{"formula": "LaPt2Sn2", "sg": "P4/nmm", "xc": "GGA-PBEsol", "ΔHf [eV atom⁻¹]": -0.9}
{"formula": "Mg₂SnS₂Te", "sg": "No. 139", "xc": "rMS-RPBEl", "atomic volume [Å3/atom]": 24}
{"formula": "Ti₅WFe₄", "sg": "No. 123", "case": "at 4 GPa", "xc": "GGA-PBEsol", "atomic volume [Å3/atom]": 13}
{"formula": "Sc4RhAu2Ga", "sg": "R-3m", "case": "at 6 GPa", "xc": "PET-MAD-S 1.6 (machine-learned potential)", "atomic volume [Å3/atom]": 18}
{"formula": "Fe₅Co₆In", "sg": "No. 71", "xc": "r²SCAN", "atomic volume [Å3/atom]": 12}
{"formula": "CaV2Se4", "sg": "Pnma", "xc": "GGA-PBEsol", "magnetization M [μB/atom]": 0.6}
{"formula": "zinc dioxide", "sg": "No. 136", "xc": "PET-OMAD-S (machine-learned potential)", "atomic volume [Å3/atom]": 10}
{"formula": "Cr₃Pt₄", "sg": "No. 139", "case": "on the lattice of Cr3Rh4", "xc": "r²SCAN", "density of electronic states g(E) within roughly 0.2 eV on either side of the Fermi level [states/eV per atom]": 1.063}
{"formula": "dicalcium stannate", "sg": "No. 55", "case": "+3% biaxial strain in the (100) plane", "xc": "HSE06+BSE", "BSE refractive index at 589 nm": 2.042}
{"formula": "FrNa₂LiCu₂P₂", "sg": "No. 12", "case": "at 3 GPa", "xc": "B3PW91", "remark": "doubtful", "calculated smallest direct gap [eV]": 1.490, "median of the optical transition energies [eV]": 4.436}
{"formula": "Ga2BAs2Sb", "sg": "P3m1", "xc": "GGA-PBEsol", "lowest Γ-point phonon frequency excluding acoustic modes (imaginary reported as negative) [1/cm]": 34.27}
{"formula": "MgAt₂", "sg": "No. 164", "xc": "DFT-LDA", "reciprocal of the direction-averaged inverse hole effective mass [m₀]": 0.483}
{"formula": "Co₂Ni₃Si₁₀", "sg": "No. 71", "xc": "MACE-MPA-0 (machine-learned potential)", "lowest Γ-point phonon frequency excluding acoustic modes (imaginary reported as negative) [1/cm]": 83.08}
{"formula": "MgNiAgIn", "sg": "No. 111", "xc": "r²SCAN", "volumetric mass density [g cm⁻³]": 7.691, "mean NN distance [Å]": 2.739, "lattice parameter a [Å]": 6.332, "lattice parameter c [Å]": 6.583, "average distance from the Ni site to its 12 nearest neighbors [Å]": 2.889}
{"formula": "GeBi₄Se₇", "sg": "No. 164", "xc": "AM05", "remark": "doubtful: it includes the strain energy of another functional's geometry", "ΔHf [eV atom⁻¹]": -0.3}
{"formula": "ε-molybdic anhydride", "case": "+4.5% shear strain between [100] and [010]", "xc": "DFT-LDA", "reciprocal of the direction-averaged inverse hole effective mass [m₀]": 1.763}
{"formula": "CuAg3Au3In5", "sg": "P3m1", "xc": "HSEsol", "calculated bandgap energy [eV]": 0.0}
{"formula": "Li₃SO₄F", "sg": "No. 215", "xc": "GGA-PBEsol", "atomic volume [Å3/atom]": 10}
{"formula": "YSc₂GaN₄", "sg": "No. 1", "case": "P1 order with 54% unlike pairs", "xc": "r2SCANh", "remark": "doubtful: it includes the strain energy of another functional's geometry", "energy measured from that of the Cm ordering with an unlike-pair fraction of 54% [meV atom⁻¹]": 18.93}
{"formula": "PtCu3", "sg": "Pm-3m", "case": "+2% biaxial strain in the (110) plane, other dimensions held", "xc": "GGA-PBEsol", "density of electronic states g(E) within roughly 0.2 eV on either side of the Fermi level [states/eV per atom]": 0.481, "strain energy [meV atom⁻¹]": 12.76, "average in-plane stress (σxx + σyy)/2 (tensile > 0) [GPa]": 7.933}
{"formula": "SrCu2O4", "sg": "I41/a", "xc": "HSE", "calculated bandgap energy [eV]": 2.2}
{"formula": "Mg₆O₅Se", "sg": "No. 12", "xc": "GGA-PBEsol", "Debye characteristic temperature from elastic data [K]": 638.9}
{"formula": "BaSr₂CaZr₂Ti₂O₁₂", "sg": "No. 160", "xc": "GGA-PBEsol", "reciprocal of the direction-averaged inverse hole effective mass [m₀]": 1.349}
{"formula": "K₂SiBr₆", "sg": "No. 87", "xc": "HSE", "calculated smallest direct gap [eV]": 3.013, "median of the optical transition energies [eV]": 9.317}